Calculated properties

crystal	symmetry	system	functional	result
orthorhombic Ca2In3	Fdd2, No. 43	lead incorporated on the indium sublattice (PbIn) (site 1 of 2), 1 out of 18	r2SCAN	density of states within about 0.4 eV of the Fermi level 0.402 states/eV per atom
Magnéli phase O9Ti5	-	lanthanum incorporated on the titanium sublattice (LaTi) (site 6 of 6), 1 out of 10	r2SCAN	density of states within about 0.4 eV of the Fermi level 0.412 states/eV per atom; spin polarisation near the Fermi level 55.93 %; net spin moment of the cell 2.971 μB; largest spin moment on one atom 0.427 μB